DFT results

Compound & Symmetry & System & Method & Remark & Surface energy [J/m²] \\
\hline
B4Mo3Ti3 & Amm2 & (011)-oriented surface & r2SCAN meta-GGA & - & 3.33 \\
B3BeTa4 & Pmm2 & (110)-oriented surface & r2SCAN meta-GGA & - & 3.50 \\
Te17Se12 & P1 & (001) surface & r²SCAN+rVV10 & may be polar & 0.21 \\
La2Os & Pnma & (010) surface & r2SCAN meta-GGA & - & 0.78 \\
Al3Cr3Li4O16Sb2 & Cm & (110)-oriented surface & r²SCAN+U & may be polar & 1.96 \\
Ba4Nb4O11 & P4/mmm & (110)-oriented surface & r2SCAN meta-GGA & - & 1.24 \\
CZnZr2 & Cmcm & (010)-oriented surface & r2SCAN meta-GGA & - & 1.61 \\
BiO6Ru2 & P-31m & (0001)-oriented surface & r2SCAN meta-GGA & - & 0.66 \\
Ag9KZn2 & I41/amd & (111)-oriented surface & r2SCAN meta-GGA & - & 0.83 \\
HoFeAl5 & P4/mmm & (113) surface & r2SCAN meta-GGA & - & 1.64 \\
Hg2S3Zn & Cmc21 & (100)-oriented surface & r2SCAN meta-GGA & - & 0.23 \\
Ba3FeO7Sb & I4mm & (001)-oriented surface & r²SCAN+U & may be polar & 0.60 \\
cupromolybdite (Cu3Mo2O9) & - & (102)-oriented surface & r2SCAN meta-GGA & may be polar & 0.40 \\
AgAl2Au7 & I4/mmm & (110)-oriented surface & r2SCAN meta-GGA & perhaps lowered by a distortion & 0.88 \\
ordered MgSiAs0.5P1.5 & C2 & (11-1)-oriented surface & r2SCAN meta-GGA & - & 0.86 \\
chalcopyrite CdSiAs2 & I-42d & (110) surface & r2SCAN meta-GGA & - & 0.62 \\